Calculated properties

Calculations on thermal ALD of Ru on Ru(0001) from Ru(acac)2(CO)2, then O2, then CH3OH (doses: 10 Pa for 2 s then 100 Pa for 10 s then 100 Pa for 10 s, with 5 s purges, acac: acetylacetonate) with a mean-field microkinetic model on r2SCAN+rVV10//rev-vdW-DF2 (worse than guessing on published processes) (remark: this model missed its lab check; the model has no sink for the precursor's carbon, so any that stays limits growth; the window has gaps) yield a lower limit of the ALD temperature window (scanned from 50 to 400 °C) of 100 °C.